Within MVS, the point defect Ta_Hf× (3-fold site) in Hf2Ta2C3 [R3m] (calculated in a cell of 28 atoms) (remark: doubtful: the average over energy may be far from the value at the Fermi level itself, and can even change the other way) is found to have an electronic DOS in a window of about ±0.4 eV centered on the Fermi energy of 0.344 states/eV per atom.

Within r2SCAN+SOC, Hf substituting for Ta (site 2 of 2) in TaSi2C3 [Cm] (1 in 6) is found to have an electronic DOS in a window of about ±0.4 eV centered on the Fermi energy of 0.214 states/eV per atom.

The point defect Si_Ge in Y2Rh3Ge [R-3m] (substituted fraction x = 1/4) was studied in DFT-PBEsol, where its electronic DOS in a window of about ±0.4 eV centered on the Fermi energy equals 0.527 states/eV per atom.

Within SCAN+rVV10, Ga8TaTe7 [P-3m1] (two solute atoms far from each other) is found to have an electronic DOS in a window of about ±0.4 eV centered on the Fermi energy of 0.229 states/eV per atom.

the Au (100) surface [C2/m] (d_slab = 8.9 Å) was studied in DFT-PBEsol, where its electronic DOS in a window of about ±0.4 eV centered on the Fermi energy equals 0.314 states/eV per atom.

Within DFT-HSE06, the point defect Zn_Mg in MgSc2In [Fm-3m] (substituted fraction x = 1/8) is found to have an electronic DOS in a window of about ±0.4 eV centered on the Fermi energy of 0.570 states/eV per atom.

Within r2SCAN+D3(BJ), NbSn2Te3SSe2 [Cm] is found to have an electronic DOS in a window of about ±0.4 eV centered on the Fermi energy of 0.318 states/eV per atom and a ΔH_mix relative to NbSn2S4Se2 (C2/m) and NbSn2Te4Se2 (C2/m) of -13.74 meV atom⁻¹.

Within DFT-r2SCAN, the point defect P_In× in Pt4InP [P4/mmm] (calculated in a cell of 24 atoms) is found to have an electronic DOS in a window of about ±0.4 eV centered on the Fermi energy of 0.328 states/eV per atom.

A neutral Ti vacancy in ScTi3 [P63/mmc] (24-atom cell) was studied in vdW-DF3-opt1, where its electronic DOS in a window of about ±0.4 eV centered on the Fermi energy equals 1.421 states/eV per atom.

Within DFT-HSE06, the point defect Ga_In in damiaoite (PtIn2) (substituted fraction x = 1/16) is found to have an electronic DOS in a window of about ±0.4 eV centered on the Fermi energy of 0.365 states/eV per atom.

TaIr5 [Cmmm] was studied in DFT-PBEsol, where its electronic DOS in a window of about ±0.4 eV centered on the Fermi energy equals 0.682 states/eV per atom.

Within mTASK, Nb3W4 [R-3m] is found to have an electronic DOS in a window of about ±0.4 eV centered on the Fermi energy of 0.524 states/eV per atom.

Within TM, 1T-HfTe2 [P-3m1] is found to have an electronic DOS in a window of about ±0.4 eV centered on the Fermi energy of 0.251 states/eV per atom.

Within DFT-PBEsol, Ga substituting for B (7-fold site) in NiB4 [R-3m] (1 in 52) is found to have an electronic DOS in a window of about ±0.4 eV centered on the Fermi energy of 0.174 states/eV per atom.

Within vdW-DF-C09, the point defect Ga_Al (10-fold site) in tau4-FeAl3Si2 [Pbcn] (substituted fraction x = 1/12) is found to have an electronic DOS in a window of about ±0.4 eV centered on the Fermi energy of 0.260 states/eV per atom.

Within LAK, a vanadium-on-Sn substitution in Ti3Sn [Pm-3m] (substituted fraction x = 1/8) is found to have an electronic DOS in a window of about ±0.4 eV centered on the Fermi energy of 1.209 states/eV per atom.